First-principles data

According to DFT-LDA, CuGa₃AsPTe₂ (#24) (remark: doubtful: it includes the strain energy of another functional's geometry) has an energy of mixing from CuGa3As2Te2 and CuGa3P2Te2 in the P-4m2 structure of 1.158 meV/atom.